Compound	Case	Method	Remark	Spontaneous polarization (half the charge switched along c) [μC/cm²]
polar orthorhombic (Pca21) ZrO2	(101) film at -2% biaxial strain, uniform polarization reversal through the tetragonal structure	r2SCAN	not checked against measurements	56.4
hexagonal wurtzite ZnS	stress-free, uniform polarization reversal through the layered hexagonal structure	PBEsol	-	64.4
Y-substituted wurtzite AlN (25% of all cation sites) with substitution limited to every second c-plane cation layer	stress-free Al36Y12N48 supercell, coherent polarization reversal via the layered hexagonal structure	r2SCAN	-	116.7
wz-Al0.67Sc0.33N with a cation-site Y concentration of 16.7%	(0001) film with ε_xx = ε_yy = +1% in the film plane, one Al24Sc16Y8N48 SQS supercell, all dipoles reversed together via the layered hexagonal structure	r2SCAN	-	83.7
Hf0.5Zr0.5O2 in the polar orthorhombic Pca2_1 phase	uniform switching through the tetragonal structure, (101) film, ε_biax = -3%, one quasirandom Hf16Zr16O64 cell	LDA	not checked against measurements	63.0